DFT results

crystal; space group; case; theory; remark; result
beta-Si3N4; P63/m; Os on Si's site, net spin 2 μB at charge +2 and 1 μB at charge +1; DFT-r2SCAN; "the spin is unsure; one charge would lose its carrier to a band; such values missed their lab check"; "effective phonon energy (charge +2, along the +2/+1 configuration coordinate) 61 meV; relaxation energy (charge +1, from the geometry of charge +2) 0.50 eV; Huang Rhys factor (charge +1, from the geometry of charge +2) 6.0; effective phonon energy (charge +1, along the +2/+1 configuration coordinate) 65 meV; emission width at 0 K (electron capture at charge +2) 0.51 eV"
monoclinic HfO2; -; Sc incorporated on the Hf sublattice, total magnetic moment 2 μB for q = +1 and 1 μB for q = 0; HISS; "the same atoms are lower as another defect; such values missed their lab check"; "effective phonon energy (charge +1, along the +1/0 configuration coordinate) 31 meV; relaxation energy (charge 0, from the geometry of charge +1) 1.46 eV; Huang Rhys factor (charge 0, from the geometry of charge +1) 40; effective phonon energy (charge 0, along the +1/0 configuration coordinate) 33 meV; emission width at 0 K (electron capture at charge +1) 0.55 eV"
alpha-quartz SiO2; No. 154; B incorporated on the Si sublattice, spin state with total moment 2 μB for defect charge +1 and 1 μB for defect charge 0, metastable form of the defect at charge 0; DFT-HSE06; "the same atoms are lower as another defect; such values missed their lab check"; "effective phonon energy (charge +1, along the +1/0 configuration coordinate) 29 meV; relaxation energy (charge 0, from the geometry of charge +1) 1.27 eV; Huang Rhys factor (charge 0, from the geometry of charge +1) 30; effective phonon energy (charge 0, along the +1/0 configuration coordinate) 35 meV"
CuAu-I ordered InGaAs2; No. 115; vacancy on the In sublattice, total magnetic moment 1 μB for q = 0 and 2 μB for q = -1; DD-r²SCAN; such values missed their lab check; "effective phonon energy (charge 0, along the 0/-1 configuration coordinate) 10 meV; relaxation energy (charge -1, from the geometry of charge 0) 0.31 eV; Huang Rhys factor (charge -1, from the geometry of charge 0) 26; effective phonon energy (charge -1, along the 0/-1 configuration coordinate) 12 meV; emission width at 0 K (electron capture at charge 0) 0.10 eV"
alpha-Al2O3; -; Ca incorporated on the Al sublattice, total magnetic moment 1 μB for q = 0 and 0 μB for q = -1; DFT-r2SCAN; such values missed their lab check; "effective phonon energy (charge 0, along the 0/-1 configuration coordinate) 38 meV; relaxation energy (charge -1, from the geometry of charge 0) 0.92 eV; Huang Rhys factor (charge -1, from the geometry of charge 0) 12; effective phonon energy (charge -1, along the 0/-1 configuration coordinate) 64 meV; emission width at 0 K (electron capture at charge 0) 0.73 eV"
monoclinic ZrO2; -; vacancy on the Zr sublattice, spin state with total moment 0 μB for defect charge -2 and 1 μB for defect charge -3, metastable form of the defect at charge -3; DFT-HSE06; "one charge is never the lowest (negative U); one vibration describes it poorly; such values missed their lab check"; "effective phonon energy (charge -2, along the -2/-3 configuration coordinate) 75 meV; effective phonon energy (charge -3, along the -2/-3 configuration coordinate) 36 meV"
MgO; Fm-3m; S on O's site, net spin 0 μB at charge +4 and 1 μB at charge +3; DFT-r2SCAN; "one charge is never the lowest (negative U); the spin is unsure; an unsure charge correction; one vibration describes it poorly; one charge would lose its carrier to a band; such values missed their lab check"; "effective phonon energy (charge +4, along the +4/+3 configuration coordinate) 45 meV; Huang Rhys factor (charge +3, from the geometry of charge +4) 110; effective phonon energy (charge +3, along the +4/+3 configuration coordinate) 30 meV; emission width at 0 K (electron capture at charge +4) 0.66 eV"
diamond cubic Si; Fd-3m; Tl on Si's site, net spin 1 μB at charge 0 and 0 μB at charge -1; HISS; such values missed their lab check; "effective phonon energy (charge 0, along the 0/-1 configuration coordinate) 17 meV; relaxation energy (charge -1, from the geometry of charge 0) 0.20 eV; Huang Rhys factor (charge -1, from the geometry of charge 0) 9.0; effective phonon energy (charge -1, along the 0/-1 configuration coordinate) 22 meV; emission width at 0 K (electron capture at charge 0) 0.15 eV"
InGaZnO4; P2/m; interstitial H next to interstitial O, with its cations ordered, net spin 0 μB at charge +1 and 1 μB at charge 0, in a metastable form at charge +1; DFT-r2SCAN; "one charge is never the lowest (negative U); one vibration describes it poorly; such values missed their lab check"; "effective phonon energy (charge +1, along the +1/0 configuration coordinate) 43 meV; effective phonon energy (charge 0, along the +1/0 configuration coordinate) 32 meV"
diamond-cubic Ge; -; C–vacancy pair (C_Ge–V_Ge), total magnetic moment 0 μB for q = 0 and 1 μB for q = -1; DFT-HSE06; "the spin is unsure; may be a broken-symmetry spin state; such values missed their lab check"; "effective phonon energy (charge 0, along the 0/-1 configuration coordinate) 11 meV; relaxation energy (charge -1, from the geometry of charge 0) 0.14 eV; Huang Rhys factor (charge -1, from the geometry of charge 0) 11; effective phonon energy (charge -1, along the 0/-1 configuration coordinate) 13 meV"
hexagonal La2O3; No. 164; Al incorporated on the La sublattice, total magnetic moment 1 μB for q = +1 and 0 μB for q = 0; DFT-HSE06; such values missed their lab check; "effective phonon energy (charge +1, along the +1/0 configuration coordinate) 22 meV; relaxation energy (charge 0, from the geometry of charge +1) 1.18 eV; Huang Rhys factor (charge 0, from the geometry of charge +1) 40; effective phonon energy (charge 0, along the +1/0 configuration coordinate) 25 meV; emission width at 0 K (electron capture at charge +1) 0.47 eV"
4H-SiC; -; O interstitial, spin state with total moment 1 μB for defect charge +1 and 0 μB for defect charge 0, metastable form of the defect at charge 0; HISS; such values missed their lab check; "effective phonon energy (charge +1, along the +1/0 configuration coordinate) 45 meV; relaxation energy (charge 0, from the geometry of charge +1) 1.46 eV; Huang Rhys factor (charge 0, from the geometry of charge +1) 21; effective phonon energy (charge 0, along the +1/0 configuration coordinate) 67 meV"